First-principles data

An O atom (neighbours Ga at 1.85 Å (which has 3 O), Zn at 1.97 Å (4 O), Zn at 2.02 Å (4 O), Zn at 2.26 Å (5 O); 2.92 Å from the defect) at an O vacancy with one H 3.4 Å away (charge 0; as H on metal; the missing O was bonded to 1 Ga and 3 Zn; the metals nearest to the vacant site are Ga at 1.6 Å, Zn at 1.9 Å, Zn at 2.4 Å, Zn at 2.5 Å and Zn at 3.3 Å) in non-crystalline Ga-Zn oxide of metal composition Ga:Zn = 1:5 was studied in HSE06 on r2SCAN geometries (remark: a learned potential made the glass; the structure isn't a minimum in HSE06; this form is never the stable one in HSE06), where its s-orbital spin population in the atom's PAW sphere equals 0.004 electrons and its p contribution to the atom's net spin in its projector augmented-wave (PAW) sphere equals 0.073 electrons.